## gaseous GeMeBr3, name: tribromo(methyl)germane
ωB97X-D3(BJ) results
zero-point energy: 1.096 eV
lowest harmonic wavenumber: 89 cm-1
highest harmonic wavenumber: 3186 cm-1

## gaseous ReOCl2, name: dichlorooxorhenium
ωB97M-V//ωB97X-D3(BJ) results
ground-state spin multiplicity: 2

## SiC (silicon carbide) (F-43m, no. 216), antimony on a silicon site at a coherent twin boundary (CTB) on (111), twinned by rotation, not reflection, net charge +1
DFT-r2SCAN results
remark: not checked against measurements
segregation energy (on the site nearest the fault plane, negative if bound, from the side of the polar fault on which the guest's energy is lower): 0.078 eV
segregation energy (on the lowest site near the fault, negative if bound, from the side of the polar fault on which the guest's energy is lower): -0.002 eV

## am-Al<sub>2</sub>O<sub>3</sub> with 7.2 F per nm² of surface, ligand transfer F* + AlCl(CH3)2 → Cl* + AlF(CH3)2, which hands Cl to a top Al atom (originally bonded to 2 O and 2 F), 1.11 nm² surface cell
transition-state theory on r2SCAN+rVV10 results
remark: this method missed its lab check on barriers; a higher saddle may lie on the way; one patch of a glass that a learned potential made; the products lie above the transition state; the surface is metastable, as it has a lower form
log10 of the rate constant of crossing the barrier in s⁻¹ (from the adsorbed state, 150 °C): 3.3
log10 of the rate constant of crossing the barrier in s⁻¹ (from the adsorbed state, 250 °C): 5.1
log10 of the rate constant of crossing the barrier in s⁻¹ (from the adsorbed state, 350 °C): 6.4

## gas-phase reaction TeCl(NHtBu) → TeCl + NHtBu
CCSD(T)//PBE0-D3(BJ) results
remark: not checked against measurements; spin-orbit coupling is treated only roughly
bond dissociation enthalpy at 298 K: 224.1 kJ/mol

## an adlayer of atomic I on Si-terminated ZrSi2(021) (axes c < a < b), 0.92 nm² cell
RPBE//rev-vdW-DF2 results
remark: not checked against measurements; the surface itself rearranges; at best metastable in rev-vdW-DF2
mean formation energy per adsorbate (7.6 per nm², against I2(g)): -0.70 eV

## the reaction CHCHCHCHC* → CHCHCCHC* + H* on Co(0001)
RPBE//rev-vdW-DF2 results
remark: not checked against measurements
reaction energy (each species adsorbed separately): 0.22 eV

## ZrO2 (P42/nmc), interstitial B, with the pure elements as reservoirs
r2SCAN with HSE06 band edges results
remark: a lower state may be missing; not checked against measurements
formation energy with Fermi level in mid gap: -1.31 eV
most stable charge with Fermi level in mid gap: 3 e

## GaN (gallium(III) nitride), point defect Mg<sub>Ga</sub>, q = -1
DFT-HSE06 results
distance from Mg to N (the 3 nearest N): 2.02 Å
stretching force constant between Mg and N (the 3 nearest N): 6.6 eV/Å²
distance from Mg to N (the 4th nearest N): 2.05 Å
stretching force constant between Mg and N (the 4th nearest N): 5.8 eV/Å²

## aqueous Si–N bond cleavage in Si(NHSiH<sub>3</sub>)(NH<sub>2</sub>)<sub>2</sub>-NHSiH<sub>3</sub> (Si3N4 cluster model) by H2O with the assistance of H<sub>3</sub>PO<sub>4</sub>, microsolvated by 3 extra waters, 1 mol/L etchant, associative route
ωB97M-V/SMD//B3LYP-D4 results
remark: this method missed its lab check; in ωB97M-V/SMD it lies below a neighboring minimum, so is no barrier from that side
Gibbs energy of the third transition state relative to the separated reactants (2 H transfers, 25 °C): 7.9 kJ/mol
Gibbs energy of the fourth transition state relative to the separated reactants (H transfer, 25 °C): -22.3 kJ/mol
Gibbs energy of the fifth transition state relative to the separated reactants (H transfer, 25 °C): -16.9 kJ/mol

## gaseous N,N'-diisopropylacetamidine (HiPr-amd), C atom (bonded to 3 H and C; C-C 1.52 Å; one of 2 alike), gas phase, single molecule
r2SCAN on r2SCAN+rVV10 geometries results
Bader charge of C (ground state): 0.17 e
Bader charge of C (with the core hole, counting its charge): -1.09 e
range of the initial-state C 1s shifts over the like atoms (highest less lowest): 0.12 eV

## TiN(100) (clean surface), reaction RuCp2 → C10H9Ru* + H* (by C-H scission, on the surface's metal atoms; RuCp2 = bis(cyclopentadienyl)ruthenium) at a full inhibitor layer of acetylacetone (enol) (bound by Hacac → C5H7O2* + ½ H2; 3.4 per nm²), surface cell area 1.78 nm², p = 10 Pa
transition-state theory on optB88-vdW//r2SCAN+rVV10 results
remark: not checked against measurements; from a constrained structure, not a true saddle; the final products' energy is unknown; with estimated vibrations
log10 of the net rate per site in s⁻¹, ignoring competing reactions (150 °C): -59.5
log10 of the net rate per site in s⁻¹, ignoring competing reactions (250 °C): -48.1
log10 of the net rate per site in s⁻¹, ignoring competing reactions (350 °C): -40.3